Simulation summary

Within PBEsol ΔSCF on r²SCAN+rVV10 geometries, a B atom (in B2H3; bonded to 2 H and B, and to 2 Pt of the surface; one of 2 alike) of reacted B2H6 (split into B2H3 (on Pt) and 3 × H (on Pt)) on bare Pt(111) (coverage 0.94 per nm²) (remark: not checked against measurements; other products may be lower) is found to have a B 1s CLS (reference: B bonded to 4 H and B in B2H6 gas, adsorbate-free surface WF added) of -2.10 eV.
The reaction Ti* + F* + HNMe2(g) → Ti(NMe2)* + HF(g) at a top Ti atom (originally bonded to 4 O and 2 F) on anatase TiO2(101) covered with 10.3 F per nm² (surface unit cell of 1.16 nm²) was studied in rev-vdW-DF2//r²SCAN+rVV10 (remark: not checked against measurements), where its ΔE_rxn for the ligand-uptake step equals 0.33 eV.
Within ωB97M-V/SMD//B3LYP-D4, the aqueous cleavage of the Ti-O bond of Ti(OH)3-OTi(OH)3 (a cluster model of TiO2) by OH⁻ (1 further explicit water, etchant at 1 mol/L, hydrolysis) (remark: this method missed its lab check; the metal has fewer neighbors than in many solids, so may react far more easily than its film; the metal may hold too few waters; with so few waters the barrier may be far off; ωB97M-V's barriers on metals are below measured ones; forms with a further bridge, which can be much lower, were left out) is found to have an overall free-energy barrier ΔG‡ (25 °C, largest climb from the reactants or any earlier minimum) of 29.0 kJ/mol and a log10(k_Eyring/s⁻¹) per bond at 25 °C with 1 mol/L etchant of 7.7.
oxygen-vacancy–sulfur complex near the interface of an amorphous SiO2 film on amorphous InGaZnO4 (3.3 Å deep in a-InGaZnO4, measured from interface 1) was studied in HISS (remark: one site in one model; one charge is only metastable; the glass itself may hold the carrier; the passivant doesn't stay bonded at the defect; includes a wider rearrangement of the stack; an unsure charge correction; the same calculation in HSE06 missed its lab check), where its (+6/+5) charge transition level above the a-InGaZnO4 VBM equals 4.30 eV.
Within DFT-r2SCAN, an extra In atom in amorphous La2Si2O7 (charge +1, mean over cells) (remark: a learned potential made the glass) is found to have a Bader charge of In at the highest-energy point of the migration path of 0.82 e, a total magnetic moment at the transition state of migration of 0.0 μ_B, a dNN(In) at the migration transition state of 2.12 Å and a host strain energy at the saddle point of the hop of 3.44 eV.
Within a collision-limit estimate on r²SCAN-D4//PBE0-D3(BJ), the gas-phase reaction TaCl5(PH3) → TaCl5 + PH3 (remark: not checked against measurements) is found to have a log10 k∞ (s⁻¹), upper bound, 200 °C of 10.7, a log10 k∞ (s⁻¹), upper bound, 300 °C of 11.7 and a log10 k∞ (s⁻¹), upper bound, 400 °C of 12.5.
Within r²SCAN ΔSCF, an O atom (bonded to 3 Hf at 2.01 to 2.22 Å; 2.5 Å from the defect's centre; 4.9 Å into the monoclinic HfO2(001) from the electrode's outer plane) at F on O's site (2.7 Å into the monoclinic HfO2(001) from the electrode's outer plane) in a stack of monoclinic HfO2(001) film with Ti3AlC(001) top and bottom electrodes (remark: atoms' shifts narrowly missed their lab check; one small model of the interface; atoms move off their sites; the stack's own moments are left out) is found to have an O 1s core-level shift relative to the same atom in the defect-free structure of -0.35 eV.
the reaction HCN* → CH* + N* on Si-terminated tetragonal WSi2(112) precovered with 14.5 Si per nm² (1.24 nm² cell) was studied in r²SCAN+rVV10//rev-vdW-DF2 (remark: the same calculation in rev-vdW-DF2 missed its lab check on clean surfaces' barriers; the surface itself rearranges; the search may have missed a lower arrangement of the layer), where its Ea of the reverse step, with the products adsorbed apart as the reference equals 2.40 eV, its Ea,app (from the gas-phase reactant) equals -1.78 eV and its ΔEa,app (covered − clean), with gas-phase reference states equals -0.99 eV.
Within ωB97X-D3(BJ), gaseous TeH(hmds)⁺ (doublet, cation of: (bis(trimethylsilyl)amido)hydridotellurium) is found to have a q_Hirshfeld(Te) of 0.57 e, a Hirshfeld partial charge on the terminal hydrogen bound to the central tellurium of 0.05 e, a HPA charge on N(SiMe₃)₂ of 0.39 e, a Hirshfeld spin density on Te of 0.57, a Hirshfeld spin population on the terminal H atom bonded to the central Te of 0.01 and a Hirshfeld spin population on the bis(trimethylsilyl)amido ligand of 0.42.
the reactant complex of the gas-phase protolysis RhClI2 + HI → RhI3 + HCl (singlet) was studied in ωB97X-D3(BJ), where its d(H–Cl) for the bond formed by the reaction equals 2.86 Å and its Mayer bond order of the new H–Cl bond made by the reaction equals 0.00.
Within r²SCAN with half a core hole, an O atom (neighbours Ga at 1.83 Å (which has 4 O), Ga at 1.89 Å (4 O), Ga at 1.94 Å (5 O)) in amorphous Ga2O3 (defect-free, quenched sample 6, 1 eV broadening, energy scale calibrated to ZnO's measured peak) (remark: not checked against measurements; a learned potential made the glass) is found to have an O K-edge σ_abs at peak 1 of 2 of 1.18 Mb and an absolute height of the 2nd of 2 peaks in the oxygen K-edge absorption spectrum of 1.34 Mb.
Within r²SCAN ΔSCF on r²SCAN+rVV10 geometries, an O atom (in HO2; bonded to H and O, and to Ti of the surface; donating an H bond to N) of reacted O3 (split into HO2 (with H from the slab, on Ti) and O (on Ti)) on fully NH-covered TiN(111), with NH on the N sites that continue the bulk lattice (adsorbate coverage of 1.08 per nm²) (remark: not checked against measurements; an idealized termination; other products may be lower) is found to have an O 1s XPS BE shift (ref. O bonded to O in O3 gas, adsorbate-free surface WF added) of -6.68 eV, an initial-state component of the O 1s binding-energy shift with respect to O bonded to one other O in the free O3 molecule (vacuum-referenced by adding the adsorbate-free surface's work function) of -3.49 eV and a final-state part of ΔBE(O 1s) vs. O bonded to O in O3(g) (work function Φ of the adsorbate-free surface added) of -3.19 eV.